First-principles data

1. non-crystalline Ga-Zn oxide of metal composition Ga:Zn = 5:1, Ga atom (bonded to 4 O; 3.95 Å from the defect) at interstitial H (charge -1; as a hydroxyl; nearest metals Ga at 2.2 Å, Zn at 2.5 Å, Ga at 2.5 Å, Ga at 2.7 Å and Ga at 3.1 Å): LAK on r2SCAN geometries (remark: such values missed their lab check; a learned potential made the glass; metals trap two of the electrons; includes a lasting rearrangement of the glass) quadrupole coupling C_Q of ⁷¹Ga -20.7 MHz
2. SiGe (F-43m) with V on 3.12% of the Ge sites (7.3×10²⁰ cm⁻³), ordered alloy, periodic array of neutral dopants, at the undoped r2SCAN lattice, no spin-orbit coupling: LAK on r2SCAN geometries (remark: not checked against measurements) magnetic moment per dopant 2.54 μB, magnetic moment on V 2.00 μB, magnetic moment on V's neighbors -0.10 μB
3. non-crystalline In-Zn oxide of metal composition In:Zn = 5:1, O atom (bonded to 4 In; 3.95 Å from the defect) at an O vacancy holding two H (charge +2; as one H on metal and a hydroxyl; the missing O was bonded to 3 In; nearest metals In at 1.9 Å, In at 2.2 Å, In at 2.7 Å, In at 3.1 Å and In at 3.3 Å): HSE06 on r2SCAN geometries (remark: such values missed their lab check; a learned potential made the glass) quadrupole coupling C_Q of ¹⁷O 1.10 MHz
4. monoclinic HfO2, Zr dopant on a Hf site adjacent to a Ta dopant on a Hf site, charge -1, spin 1, about C1 symmetry, nucleus: Zr with 7 O at 2.06 to 2.29 Å, part of the defect, 3.33 Å from the atom with the most spin: DD-PBE0 on HSE06 geometries (remark: not checked against measurements) quadrupole coupling eQVzz/h of ⁹¹Zr -15.9 MHz
5. gaseous Al(CF3)2, name: bis(trifluoromethyl)aluminium: binary-encounter-Bethe (BEB) theory on G0W0 levels//ωB97X-D3(BJ) (remark: not checked against measurements) electron-impact ionization rate coefficient (Maxwellian electrons, kT = 2 eV) 1.4e-16 m³/s, electron-impact ionization rate coefficient (Maxwellian electrons, kT = 3 eV) 1.2e-15 m³/s, electron-impact ionization rate coefficient (Maxwellian electrons, kT = 5 eV) 9.4e-15 m³/s, electron-impact ionization rate coefficient (Maxwellian electrons, kT = 10 eV) 6.1e-14 m³/s
6. non-crystalline In-Ga oxide of metal composition In:Ga = 1:5, Ga atom (bonded to 4 O; 3.67 Å from the defect) at an O vacancy with one H 3.0 Å away (charge -1; as H on metal; the missing O was bonded to 3 Ga; the metals nearest to the vacant site are Ga at 1.4 Å, Ga at 1.7 Å, Ga at 2.2 Å, Ga at 3.5 Å and Ga at 3.5 Å): HSE06 on r2SCAN geometries (remark: such values missed their lab check; a learned potential made the glass; metals trap two of the electrons, and in HSE06 such forms are almost never as stable as charge +1; includes a lasting rearrangement of the glass) quadrupole coupling C_Q of ⁷¹Ga -12.9 MHz
7. amorphous TiSi2O6 network, reaction Si-O + NH3 → Si-NH2 + H-O of one molecule with one Si-O bond, after reaction at a typical 1.63 Å bond between the Si under attack (4 O neighbors) and the leaving O (2 Si neighbors, bond angle 126°): r2SCAN+rVV10 (remark: a learned potential made the glass; other bonds change too) distance from the attacked Si to the leaving O 2.61 Å, distance from the attacked Si to the molecule's N 1.76 Å, distance from the molecule's N to the transferred H 3.34 Å, distance from the leaving O to the transferred H 0.97 Å
8. amorphous In-Ga-Zn-O (In:Ga:Zn = 4:1:1), Ga atom (bonded to 5 O; 3.37 Å from the defect) at interstitial H (charge -1; as H on metal; nearest metals Zn at 1.8 Å, In at 1.8 Å, Zn at 3.2 Å, Ga at 3.4 Å and Ga at 3.7 Å): DFT (r2SCAN) (remark: not checked against measurements; a learned potential made the glass; usually not the lowest form at this charge; includes a lasting rearrangement of the glass; without the cell's charged background, about 0.2 eV higher per unit of positive charge; with the core hole its sign may differ) initial-state Ga 1s binding-energy shift (relative to its element's mean in the defect-free film) -0.16 eV, initial-state Ga 1s binding-energy shift (relative to the same atom without the defect) 0.12 eV
9. ordered Hf0.5Zr0.5O2 (Pc), O vacancy adjacent to an Y dopant on a Zr site, chemically ordered alloy, most stable configuration at every charge state: DD-r2SCAN (remark: the supercell may bias an open shell's anisotropy; not checked against measurements) lowest principal value of the elastic dipole (positive if it expands the crystal) (charge 0) 3.6 eV, middle principal value of the elastic dipole (positive if it expands the crystal) (charge 0) 4.8 eV, highest principal value of the elastic dipole (positive if it expands the crystal) (charge 0) 7.4 eV
10. ordered Ga0.25Al0.75P (P-43m), As interstitial defect, ordered alloy: DD-RSH-CAM (remark: a charge may not be stable; a lower state may be missing; the guest may have taken a host atom's site; this method missed its lab check) transition level above valence band (+4/+1) 0.20 eV, transition level below conduction band (+4/+1) 2.26 eV
11. α-Al2O3, Zn dopant on an Al site adjacent to a C dopant on an O site, charge state +1, C1 symmetry: DFT (r2SCAN) mean distance from C to 2 O neighbours (for the defect's C) 1.560 Å, net spin moment 0 μB
12. amorphous phase of InGaZnO4 (3 K/ps quench), Ga atom (bonded to 4 O; 3.30 Å from the defect) at an O vacancy holding two H (charge +2; as one H on metal and a hydroxyl; the missing O was bonded to 2 In and 2 Zn; nearest metals In at 2.1 Å, In at 2.1 Å, Zn at 2.2 Å, Zn at 2.5 Å and Ga at 3.4 Å): DFT (r2SCAN) (remark: not checked against measurements; a learned potential made the glass; without the cell's charged background, about 0.2 eV higher per unit of positive charge; with the core hole its sign may differ) initial-state Ga 1s binding-energy shift (relative to its element's mean in the defect-free film) -0.01 eV, initial-state Ga 1s binding-energy shift (relative to the same atom without the defect) 0.08 eV
13. atomic C adsorbed on Ni/Si-terminated NiSi(111) precovered with 8.6 CO per nm², 1.16 nm² cell: r2SCAN+rVV10//rev-vdW-DF2 (remark: the same calculation in rev-vdW-DF2 missed its lab check on clean surfaces; the surface itself rearranges) formation energy (against CH4(g) and H2(g)) 2.30 eV, change in adsorption energy from the clean surface (positive if weaker) 0.37 eV
14. 4H-SiC (P6_3mc), Mg dopant on a Si site adjacent to C on the Si site, charge-state-specific ground-state geometry: DFT (r2SCAN) (remark: not checked against measurements) lowest principal value of the elastic dipole (positive if it expands the crystal) (charge -2, Fermi level at the valence band top) -6.6 eV, middle principal value of the elastic dipole (positive if it expands the crystal) (charge -2, Fermi level at the valence band top) -2.1 eV, highest principal value of the elastic dipole (positive if it expands the crystal) (charge -2, Fermi level at the valence band top) 0.7 eV
15. additional cobalt atom in the amorphous Zn2SiO4 matrix, charge state q = +3, lowest-energy site per supercell, averaged over supercells: DFT (r2SCAN) (remark: a learned potential made the glass) Bader charge of Co 1.64 e, net spin moment 4 μB
16. amorphous In-Ga-Zn-O (In:Ga:Zn = 3:1:2), O atom (bonded to 2 In and 2 Zn; 3.37 Å from the defect) at interstitial H (charge -1; as a hydroxyl; nearest metals In at 2.5 Å, In at 2.6 Å, Zn at 2.6 Å, Zn at 2.7 Å and Zn at 2.7 Å): DFT (r2SCAN) (remark: such values missed their lab check; a learned potential made the glass; metals trap two of the electrons, and in HSE06 such forms are almost never as stable as charge +1; includes a lasting rearrangement of the glass) quadrupole coupling C_Q of ¹⁷O -2.04 MHz, field-gradient asymmetry η 0.86
17. AlN, Ni dopant on an Al site, net charge: -1, number of unpaired electrons: 2: hybrid DFT (HSE06) (remark: from a small supercell, whose images affect the defect strongly; the force constants are rough) on-site force constant of Ni (softest direction) 10.9 eV/Å², on-site force constant of Ni (intermediate direction) 12.9 eV/Å², on-site force constant of Ni (stiffest direction) 13.1 eV/Å²
18. 1 Sc_Mg + 1 Li_Mg in 16-formula-unit rock-salt MgO, lowest-energy config. found, stress = 0, SG I4/mmm, pseudocubic a ≤ b ≤ c: PBEsol on r2SCAN+rVV10 geometries (remark: not checked against measurements) mean Born effective charge of Sc along a 3.52 e, mean Born effective charge of Sc along b 3.52 e, mean Born effective charge of Sc along c 3.51 e, mean Born effective charge of O along a -2.02 e, mean Born effective charge of O along b -2.02 e, mean Born effective charge of O along c -2.02 e
19. non-polar orthorhombic (Pbcn) HfO2 with Se on 3.12% of the anion sites, stress-free, Hf32O62Se2 cell: HSE06 on r2SCAN+rVV10 geometries (remark: not checked against measurements) highest filled level relative to the polar Pca21 phase's (aligned at the anions) -0.24 eV, lowest empty level relative to the polar Pca21 phase's (aligned at the anions) 0.19 eV
20. solid Cr(hmds)2(tmeda), molecular crystal, space group C2/c, Z = 4 in the primitive cell: rev-vdW-DF2 (remark: this method missed its lab check on differences between like compounds; this functional's sublimation energies depend on the pseudopotentials) static sublimation energy (no vibrations) 155.8 kJ/mol, sublimation enthalpy at 298 K (estimated as the static energy minus 2RT) 150.8 kJ/mol, energy to separate the crystal into unrelaxed molecules 162.0 kJ/mol, energy change of a free molecule on relaxing from its shape in the crystal -6.2 kJ/mol
21. ordered AlSb0.75As0.25 (P-43m), I dopant on a Sb site, ordered alloy: hybrid DFT (HSE06) distance from the I atom to its nearest neighbour, Al (charge +1) 2.81 Å, displacement of the I atom from the lattice site (charge +1) 0.05 Å, distance from the I atom to its nearest neighbour, Al (charge 0) 2.80 Å, displacement of the I atom from the lattice site (charge 0) 0.06 Å
22. h-BN (P63/mmc), Al on B's site next to B on N's site, at the measured lattice, charge -1, spin 1/2, about Cs symmetry, nucleus: N with 3 B at 1.46 to 1.59 Å and 1 Al at 2.05 Å, 2.86 Å from the atom with the most spin: DD-PBE0 on HSE06 geometries isotropic ¹⁴N hyperfine coupling a 2.10 MHz, axial ¹⁴N hyperfine coupling b (A∥ = a + 2b) 0.36 MHz, quadrupole coupling eQVzz/h of ¹⁴N -0.47 MHz, net spin on the atom (in its Voronoi cell) 0.004 electrons
23. W(110), with half a layer of O in threefold hollows (2×1), surface W atom (bonded to O and 10 W, and to N of the adsorbate; 1.0 Å below the adsorbate-free surface's top heavy atom; one of 2 alike) beside the adsorbed product of the step Hf(NMe2)4 → Hf(NMe2)3* + NMe2*, coverage 0.88 per nm²: RPBE ΔSCF on r2SCAN+rVV10 geometries (remark: its lab check passed, but had no case like this; the product may have lower forms) core-level W 4f7/2 binding energy (from the Fermi level, calibrated to one measured line) 31.52 eV, core-level W 4f7/2 binding-energy shift (relative to the substrate's own line) 0.13 eV
24. bare (110)-oriented RuAl surface, ordered monolayer of the alcohol C18H38O (R-OH → RO* + ½ H2, R = octadecyl), 3.99 molecules/nm², 1 per cell: rev-vdW-DF2 (remark: this kind of calculation missed its lab check; r2SCAN+rVV10's magnetism here may be an artefact) monolayer thickness (from the uncoated surface's top atom to the molecules', not counting H) 17.7 Å